anti-Ruddlesden-Popper OSb2Sr4, (001)-oriented surface by r2SCAN+rVV10 → surface energy γ 0.5 J/m²
HfMoP (P-62m, no. 189), (11-21)-oriented surface by r2SCAN+rVV10 → surface energy γ 2.6 J/m²
hexagonal Sc3In (P63/mmc), (10-13) surface by r2SCAN → surface energy γ 1.3 J/m²
ordered SrSe0.25S0.75 (C2/m, no. 12), (101)-oriented surface by r2SCAN → surface energy γ 0.4 J/m²
Ru2Ge3 (P-4c2), (103) surface by r2SCAN (remark: may be polar) → surface energy γ 1.8 J/m²
N5NaTa3 (Cmcm, no. 63), (010)-oriented surface by r2SCAN → surface energy γ 1.0 J/m²
SiSe (Pnma), (101) surface by r2SCAN+rVV10 → surface energy γ 0.1 J/m²
wurtzite HgSe, (21-30)-oriented surface by r2SCAN+rVV10 → surface energy γ 0.3 J/m²
ordered Ga0.75Al0.25Sb (P-43m, no. 215), (210)-oriented surface by r2SCAN+rVV10 → surface energy γ 0.9 J/m²
Sc2CuSi3 (Fmmm), (111) surface by r2SCAN → surface energy γ 1.2 J/m²
AgIn3P2Se2 (P-4m2, no. 115), (001)-oriented surface by r2SCAN+rVV10 → surface energy γ 0.3 J/m²
Hf2InMo (Fm-3m, no. 225), (331)-oriented surface by r2SCAN → surface energy γ 2.0 J/m²
Bi8S3 (R-3m, no. 166), (01-18)-oriented surface by r2SCAN+rVV10 → surface energy γ 0.5 J/m²
ordered AlSb0.5P0.5 (I-42d, no. 122), (112)-oriented surface by r2SCAN → surface energy γ 0.9 J/m²
Fe4Pt (I4/mmm, no. 139), (107)-oriented surface by r2SCAN → surface energy γ 2.3 J/m²
half-Heusler CoSbTi, (100)-oriented surface, spin polarisation off by r2SCAN → surface energy γ 2.1 J/m²
Bi2CoFeO6 (P4mm), (102) surface by r2SCAN (remark: may be polar) → surface energy γ 0.9 J/m²
Pt7Cu (Fm-3m), (111) surface by r2SCAN → surface energy γ 1.7 J/m²
Sc2Th (R-3m, no. 166), (0001)-oriented surface by r2SCAN → surface energy γ 1.2 J/m²
AsP3Sn2Zn2 (C2, no. 5), (30-1)-oriented surface by r2SCAN → surface energy γ 0.8 J/m²
A15 GaNb3, (310)-oriented surface by PBEsol → surface energy γ 2.3 J/m²
cubic perovskite O3SnSr, (211)-oriented surface by r2SCAN → surface energy γ 1.5 J/m²
O4PTb (P21/c, no. 14), (010)-oriented surface by r2SCAN → surface energy γ 0.7 J/m²
Ca2CuPd3 (R-3m, no. 166), (21-31)-oriented surface by r2SCAN → surface energy γ 1.2 J/m²